Simulation summary

| crystal | system | theory | remark | result |
|---|---|---|---|---|
| CoCp2 adsorbed on θ-TaN(0001), with a full layer of NH in the places of the next N | coverage 1.12 per nm², intact | vdW-DF2 | not checked against measurements; an idealized termination | adsorption energy (negative if bound) -0.52 eV |
| C₂H₆ bound to hydroxylated monoclinic HfO₂(001), areal density of bridging OH 7.6/nm² | molecularly adsorbed at 0.95 per nm² | HSE06-D3//r²SCAN+rVV10 | not checked against measurements | adsorption energy (negative if bound) -0.35 eV |
| C2H6 adsorbed on Sc/Si-terminated ScSi(010) (axes c < a < b) | - | RPBE//rev-vdW-DF2 | the same calculation in rev-vdW-DF2 missed its lab check | adsorption energy E_ads (negative = bound) 0.07 eV; ΔE_form (ref. CH₄(g) and H₂(g)) 0.90 eV |
| CH3 adsorbed on Al-terminated Al3Ti(110) precovered with 17.1 Al per nm² | 1.4 nm² cell | r²SCAN+rVV10//rev-vdW-DF2 | the same calculation in rev-vdW-DF2 missed its lab check on clean surfaces | adsorption energy E_ads (negative = bound) -1.84 eV; change in adsorption energy relative to the clean surface (positive = weaker binding) -0.08 eV |
| SiF4 adsorbed on bare Al(111) | coverage 0.91 per nm², intact | rev-vdW-DF2 | the same calculation in r2SCAN+rVV10 missed its lab check | adsorption energy (negative if bound) -0.19 eV |
| O₃/GaN(0001), H on 3/4 of the outermost Ga atoms | molecularly adsorbed at 0.95 per nm² | rev-vdW-DF2//r²SCAN+rVV10 | not checked against measurements; the gap nearly closes, so it's sensitive to the cell and method; the slab has an unscreened polarization field; at best metastable, as a reacted form is lower in r2SCAN+rVV10; a bond of the surface opens | adsorption energy (negative if bound) -1.36 eV |
| adsorbed AlI on IrAl(110) (mixed Al/Ir termination, Cl precoverage 7.8 nm⁻²) | simulation cell of 1.02 nm² in the surface plane | rev-vdW-DF2 | this method missed its lab check on clean surfaces; the layer rearranges into a higher form than its reference, and a lower one may exist | adsorption energy E_ads (negative = bound) -3.15 eV; change in adsorption energy relative to the clean surface (positive = weaker binding) 0.24 eV |
| SiH₃CH₃ adsorbed on a silicon-terminated C54 TiSi₂(111) surface already carrying 1.7 C₆H₆ per square nanometer | simulation cell of 1.82 nm² in the surface plane | RPBE//rev-vdW-DF2 | the same calculation in rev-vdW-DF2 missed its lab check on clean surfaces; an adsorbed state may be short-lived | adsorption energy E_ads (negative = bound) 0.27 eV |
| MoF₆-adsorbed hydroxylated wurtzite ZnO(0001) slab with 5.6 bridging OH/nm² | molecularly adsorbed at 0.92 per nm² | rev-vdW-DF2//r²SCAN+rVV10 | not checked against measurements; partly dissociated, with a bond stretched by over 18%; the slab has an unscreened polarization field; a bond of the surface opens | adsorption energy (negative if bound) -2.65 eV |
| Al(CH₃)₃ adsorbed on an Al/Ni-terminated NiAl(110) slab already carrying 1.2 dmap per nm² | 1.64 nm² cell, dmap: 1-dimethylamino-2-propoxide | RPBE//rev-vdW-DF2 | the same calculation in rev-vdW-DF2 missed its lab check on clean surfaces; the layer rearranges into a lower form than its reference; the search may have missed a lower arrangement of the layer | adsorption energy E_ads (negative = bound) 0.03 eV |
| CH₃CH(CH₃)OH adsorbed on CH₂CHCH₂-precovered Ru(0001) with 2.9 CH₂CHCH₂ per nm² | simulation cell of 1.02 nm² in the surface plane | optB88-vdW//rev-vdW-DF2 | the same calculation in rev-vdW-DF2 missed its lab check on clean surfaces | adsorption energy E_ads (negative = bound) -0.79 eV |
| Mo((CH3)3CN)2Cl2 adsorbed on Mo(110) precovered with 14.3 Zn per nm² | simulation cell of 1.75 nm² in the surface plane | RPBE//rev-vdW-DF2 | the same calculation in rev-vdW-DF2 missed its lab check on clean surfaces; an adsorbed state may be short-lived | adsorption energy E_ads (negative = bound) 0.84 eV |
| C₂H₆ adsorbed at the bare TiN(111) surface terminated by Ti atoms | molecularly adsorbed at 1.08 per nm² | vdW-DF2 | the same calculation in r2SCAN+rVV10 missed its lab check; at best metastable, as a reacted form is lower in r2SCAN+rVV10 | adsorption energy (negative if bound) -0.16 eV |
| RhCl(PF3)2 adsorbed on Rh(111) precovered with 10.2 O per nm² | 1.57 nm² cell | optB88-vdW//rev-vdW-DF2 | the same calculation in rev-vdW-DF2 missed its lab check on clean surfaces | adsorption energy E_ads (negative = bound) -2.42 eV |
| MoBr₄ on Mo₃Si(110) with Si termination and an Mo precoverage of 17.7 per nm² | simulation cell of 1.35 nm² in the surface plane | optB88-vdW//rev-vdW-DF2 | the same calculation in rev-vdW-DF2 missed its lab check on clean surfaces; an adsorbed state may be short-lived; it may split as it lands | adsorption energy E_ads (negative = bound) -7.30 eV |
| c-[CH(SiH₃)CHCHCHCH] adsorbed on Mo₅Si₃(110) with Si termination | - | r²SCAN+rVV10//rev-vdW-DF2 | the same calculation in rev-vdW-DF2 missed its lab check; some starts fell apart, so it may be short-lived | adsorption energy E_ads (negative = bound) -1.96 eV; energy of formation from SiH₄(g), CH₄(g) and H₂(g) 4.81 eV |